DFT results

| Compound | Space group | System | Theory | Remark | Result |
|---|---|---|---|---|---|
| Al₈As₅PSb₂ | R3m | +1% biaxial strain parallel to (112̄0), zero out-of-plane strain | DFT (r2SCAN) | - | directional harmonic mean hole mass ⟨1/mh*⟩⁻¹ 0.289 m0; E_strained − E_unstrained 2.564 meV atom⁻¹; average in-plane stress (tensile positive) 1.679 GPa |
| Ba₂CuFO₂ | R3̄m | - | DFT (PBEsol) | without LO-TO splitting | highest Γ-point phonon frequency 643 cm⁻¹ |
| AlNi₆Tl₃Y₂ | C2/m | +3% biaxial strain parallel to (100), zero out-of-plane strain | vdW-DF-C09 | - | density of electronic states g(E) within roughly 0.4 eV on either side of the Fermi level 0.934 states/eV per atom |
| Ba₂NbO₆Sc | Amm2 | ε_biax = -4.5% in the (010) plane | mBJ | - | directional harmonic mean hole mass ⟨1/mh*⟩⁻¹ 0.942 m0 |